DFT results

Gd substituting for Zn (GdZn) in cubic S3SeZn4 in P-43m (an ordered alloy) was studied in DD-RSH-CAM, where its nearest-neighbor Gd-S distance (charge state +1) equals 2.60 Å, its displacement of Gd from the lattice site in charge state +1 equals 0.10 Å, its nearest-neighbor Gd-S distance (charge state -1) equals 2.60 Å and its displacement of Gd from the lattice site in charge state -1 equals 0.27 Å.